Calculated properties

orthorhombic ordered Hf0.25Ti0.75O2 in Cmmm, under biaxial strain of -0.75% in the (010) plane
functional: CHGNet 0.3.0 (machine-learned potential)
cell volume per atom: 11.0 Å³ per atom

Ag2CoAl in P4/mmm, at 6 GPa
functional: r2SCAN
cell volume per atom: 13.9 Å³ per atom